Computed values

Formula & Symmetry & Case & Method & Remark & Result \\
\hline
IrFeLaSi$_{2}$ & C2 & - & optB88-vdW & doubtful: it includes the strain energy of another functional's geometry & formation energy from the elements -0.78 eV/atom \\
SrGe$_{3}$Te$_{4}$ & Pm & - & PBEsol & - & S-wave velocity of the polycrystalline material 1.815 km/s; Debye temperature derived from elastic moduli 196.8 K \\
Cu$_{3}$Na$_{2}$RbP$_{2}$ & R-3m & - & r2SCAN & - & bulk modulus B$_{0}$ 35 GPa \\
Rb$_{2}$SCl$_{4}$Br$_{2}$ & I4/mmm & - & PET-OMat-S (machine-learned potential) & - & Hill-averaged shear modulus G$_{H}$ 5.76 GPa; VRH Young's modulus 14.10 GPa; elastic modulus C$_{11}$ 17.54 GPa; elastic modulus C$_{12}$ 4.52 GPa; elastic modulus C$_{13}$ 5.05 GPa; elastic modulus C$_{33}$ 12.79 GPa \\
C8H8N2O2 & C2/c & at 3 GPa & BLYP+D3(BJ) & doubtful & hole eff. mass (directional harmonic avg.) 2.605 mₑ \\
Ir$_{2}$RuSi$_{2}$ & P-3m1 & - & TM & - & formation energy from the elements -0.59 eV/atom \\
RePd5Sn & P4/mmm & - & PET-OMat-S (machine-learned potential) & - & V/N 17.0 A^3/atom \\
ZnHgSeTe & R3m & - & PBEsol & - & Hill-averaged shear modulus G$_{H}$ 18.79 GPa; VRH Young's modulus 50.19 GPa; elastic modulus C$_{11}$ 80.16 GPa; elastic modulus C$_{12}$ 37.49 GPa; elastic modulus C$_{13}$ 33.59 GPa; elastic modulus C$_{33}$ 88.81 GPa \\
Ge2MnTe4 & R-3m & - & rev-vdW-DF2 & - & V/N 27.0 A^3/atom \\
RuHf$_{3}$ & Pm-3n & with the lattice vectors of Nb$_{3}$Ru & LDA & - & D(E) averaged from about 0.2 eV below to about 0.2 eV above E$_{F}$ 1.113 states/eV per atom \\
RuZr$_{3}$Si$_{3}$ & C2/m & - & PBEsol+DMFT & - & maximum dynamically screened moment of a d shell in the paramagnetic state 0.078 μB; max. instantaneous d moment 1.446 μB; m*/m$_{band}$ 1.033 \\
MnCsSb & P4/nmm & - & GW (G0W0 from HSE06) & - & calculated energy band gap 1.32 eV \\
Ni$_{3}$Mg$_{2}$As & R-3m & - & r2SCAN+rVV10 & doubtful: it includes the strain energy of another functional's geometry & formation energy from the elements -0.38 eV/atom \\
ordered V$_{3}$Te$_{0.5}$Se$_{0.5}$ & P3 & under 6 GPa & BLYP & - & D(E) averaged from about 0.4 eV below to about 0.4 eV above E$_{F}$ 0.629 states/eV per atom \\
Zr$_{2}$V$_{2}$S$_{5}$Se$_{3}$ & Pm & - & HSE06+D3(BJ) & - & net magnetization 0.19 μ_B/atom \\
CdZn2O3 & P3m1 & - & PBEsol & - & V/N 13.2 A^3/atom \\
VCoNiSi3 & R3m & +2.25% uniaxial strain along [1-100] & SevenNet-0 (machine-learned potential) & - & V/N 13.4 A^3/atom \\
Mo4GaGeC2 & P-6m2 & -3% uniaxial strain along [0001] & r2SCAN & - & V/N 13.2 A^3/atom \\
Pb$_{4}$H$_{6}$Cl$_{10}$Si$_{4}$ & P-1 & under 1.5 GPa & r2SCAN+D3(BJ) & doubtful & hole eff. mass (directional harmonic avg.) 0.839 mₑ \\
PdZr$_{6}$Se$_{2}$ & P-62m & under 10 GPa & r2SCAN & - & volume change -6.621 % \\
Pt3Nb2S8 & P-3m1 & - & HSE06+D3(BJ) & - & calculated energy band gap 2.38 eV \\
ReHfSe$_{3}$Te & Pm & - & optB88-vdW & - & calculated energy band gap 0.00 eV \\
GaGeS$_{3}$ & P-31m & - & r2SCAN+D3(BJ) & - & V/N 20.5 A^3/atom \\
AlAsSSe$_{3}$ & P1 & uniaxial strain ε = +0.8% along [010] & PBEsol & - & total energy per atom referenced to zero strain -0.025 meV atom⁻¹; σ$_{uniaxial}$ (tensile > 0) 0.101 GPa \\
GaNiV$_{4}$C$_{2}$ & P-6m2 & - & SevenNet-0 (machine-learned potential) & - & elastic modulus C$_{44}$ 51.97 GPa; VRH Poisson's ratio 0.375; longitudinal wave speed c$_{L}$ in a polycrystal 6.146 km/s; S-wave velocity of the polycrystalline material 2.746 km/s; Debye temperature derived from elastic moduli 407.1 K \\
In$_{9}$AgNi$_{5}$ & P31m & -1% (0001) biaxial strain & PBEsol & - & V/N 17.7 A^3/atom \\
Cu$_{2}$Ni$_{2}$IrCo & C2/m & - & PBEsol & - & calculated energy band gap 0.00 eV \\
IrCoCu2Al6 & P3m1 & - & r2SCAN & - & V/N 14.6 A^3/atom \\
HfSn2Se6 & C2/m & - & optPBE-vdW & - & V/N 27.6 A^3/atom \\
ordered HgS$_{0.25}$Te$_{0.75}$ & P3m1 & - & PBEsol & - & density ρ 7.804 g cm⁻³; average nearest-neighbor distance ⟨d$_{NN}$⟩ 2.721 Å; unit-cell edge length a 4.502 Å; unit-cell edge length c 14.76 Å; mean distance d$_{avg}$ of the 4 nearest atoms from the Hg site 2.764 Å \\
SnHfS$_{3}$Te & P3m1 & - & LDA & doubtful: it includes the strain energy of another functional's geometry & formation energy from the elements -0.93 eV/atom \\
Al$_{6}$Mn$_{2}$YLa & Fm-3m & - & PBEsol & - & unit-cell edge length a 9.104 Å; density ρ 4.398 g cm⁻³; average nearest-neighbor distance ⟨d$_{NN}$⟩ 2.464 Å \\